Calculated properties

Formula, Space group, System, Method, Remark, Result
GaAs, -, "Au dopant on a Ga site (Au_Ga), charge 0, spin 1, about C3v symmetry, nucleus: As with 3 Ga at 2.43 to 2.46 Å and 1 Au at 2.53 Å, 2.53 Å from the atom with the most spin, mean of 3 alike", DFT-HSE06, the ground state is unsure; sensitive to the k-mesh; the isotropic part lacks core polarization; in a test radical the isotropic part was over 25% off the all-electron value, "⁷⁵As isotropic hyperfine coupling constant a_iso 64.0 MHz; b(⁷⁵As) (anisotropic hf term, A∥ = a + 2b) 44.1 MHz"
"I-covered (11.5 per nm²) rearranged C54-TiSi2(001), starting from the bare surface", -, "removal of one surface atom as SiI4(g), 1.57 nm^2 surface supercell", RPBE//r2SCAN+rVV10, "not checked against measurements; a rebuilt layer, which a real surface needn't reach; an upper bound; r2SCAN+rVV10's magnetism here may be an artefact", "removal energy at the easiest site found, with any ligands taken from the surface -0.72 eV"
Pt occupying a lattice site of Si with additional H near the interface between a film of Si4O5N2 and its Si(001) substrate, -, "located in Si, interface 1 at a distance of 3.4 Å", DFT-r2SCAN, one site in one model; not checked against measurements, "E(+1/0) − E_V, with E_V of Si 0.08 eV; E(0/-1) − E_V, with E_V of Si 0.41 eV"
"silylated SiO2 (α-cristobalite, (101) face) with 2.4 –OSi(CH₃)₃ and 2.4 residual OH per nm²", -, "surface C atom (bonded to 3 H, and to Si of the adsorbate; 1.0 Å below the adsorbate-free surface's top heavy atom) beside reacted SiH2 (turned into CH5Si (with CH3 from the slab, on Si)), adsorbed at an areal density of 0.61/nm²", r2SCAN ΔSCF on r2SCAN+rVV10 geometries, "its lab check passed, but had no case like this; one of several forms of this termination; other products may be lower", "C 1s core-level binding energy (CLBE, from the surface's pre-adsorption vacuum level, aligned to one measured peak) 288.85 eV"
amorphous GaZnO_x (Ga/Zn = 1/5), -, "11 O atoms (those within 4 Å of the defect) at interstitial H (charge -1; as H on metal; nearest metals Zn at 1.7 Å, Zn at 2.0 Å, Zn at 2.4 Å, Zn at 2.5 Å and Zn at 2.9 Å)", DFT-r2SCAN, "not checked against measurements; a learned potential made the glass; usually not the lowest form at this charge; without the cell's charged background, about 0.2 eV higher per unit of positive charge", "mean O 1s binding energy shift in the initial-state approximation, relative to the same atoms without the defect -0.09 eV"
binding of C2H3O2⁻ to [Fe(C2H3O2)(H2O)5]⁺ in water to form [Fe(C2H3O2)2(H2O)4] and H2O, -, "ligand, in any protonation state: acetate", ωB97M-V/SMD//B3LYP-D4 with no outer waters, this method missed its lab check; the method's mean absolute error on like measurements is 9.3 log units, log10 of the association constant at 25 °C 5.3; standard Gibbs free energy of reaction at 25 °C -30.3 kJ mol⁻¹
SiHCl2* on TaSi2(10-12) (Si-terminated) with 15.7 F per nm² pre-adsorbed, -, cell cross-section 1.53 nm^2, rev-vdW-DF2, the surface itself rearranges; the layer rearranges into a lower form than its reference; the layer has a lower arrangement that the search missed; the search may have missed a lower arrangement of the layer; may include a further rebuilding of the surface, shortest adsorbate-surface Si-Si bond length 2.40 Å; longest Cl–Si bond in the adsorbed species 2.06 Å; Si–H bond distance in the adsorbate 1.49 Å
"surface reaction SiH2I2* → SiH2I* + I* over IrSi(011), Si-terminated, axes b < a < c, with a preadsorbed Ir density of 19.1 per nm²", -, cell cross-section 1.57 nm^2, rev-vdW-DF2, this method missed its lab check on clean surfaces' barriers; it may split as it lands; the surface itself rearranges; the saddle is mainly another motion than the bond's breaking, transition-state energy relative to the adsorbed reactant 0.30 eV
"Sn-O bond breaking by H2O2(aq), without O-O scission, in SnO2 modeled as a Sn(OH)3-OSn(OH)3 cluster", -, "3 additional explicit water molecules, 1 M etchant, pathway in which the metal first binds the incoming group", ωB97M-V/SMD//B3LYP-D4, "this method missed its lab check; in ωB97M-V/SMD it lies below a neighboring minimum, so is no barrier from that side; includes the metal's uptake of water; the metal may hold too few waters; forms with a further bridge, which can be much lower, were left out", "relative Gibbs energy of TS2 (hydrogen transfer, 25 °C, separated reactants as zero) -79.9 kJ mol⁻¹"
bare (110)-oriented Mo, -, "band of the symmetric Mo-F stretch of F bonded to three Mo (one mode per cell) at the reacting site before the step F* + SiMe3* → SiMe3F (earlier: SiMe3F dissociates at its bond to F), supercell cross-section 1.1 nm²", r2SCAN+rVV10, -, "d_avg of the bonds involved in the stretching mode 2.185 Å; k_∥ (Cartesian, interatomic, along the bond) 5.6 eV/Å²"
ordered Hf0.5Zr0.5O2, "Pc, No. 7", "C-Ti pair (C_O–Ti_Hf), polar orthorhombic phase, Hf and Zr in alternate (001) planes, charge -1, spin 1/2, on the O site with 2 Hf and 1 Zr at a mean 2.11 Å, about C1 symmetry, nucleus: Ti with 1 C at 1.90 Å and 6 O at 2.06 to 2.42 Å, part of the defect, 1.9 Å from the atom with the most spin", DFT-HSE06, "transition-metal guests' couplings missed their lab check; this charge is never the stable one; much of the isotropic part may be the PAW potential's error; the orbital term is left out, and may be large", principal value of A(⁴⁷Ti) with the smallest magnitude -0.30 MHz; intermediate-magnitude principal value of the ⁴⁷Ti hyperfine tensor 1.02 MHz; largest-magnitude principal value of the ⁴⁷Ti hyperfine tensor 6.96 MHz; core-polarization contribution to the ⁴⁷Ti isotropic hyperfine coupling 3.98 MHz
Si2N2O, Cmc21, "Mn on Si's site, net spin 2 μB at charge +1 and 3 μB at charge 0", DD-r2SCAN, "such barriers missed their lab check, and real ones can be far lower", "classical barrier for hole capture at charge state 0 (configuration-coordinate diagram) 0.05 eV; E_b (Marcus), hole capture, q = 0 0.02 eV"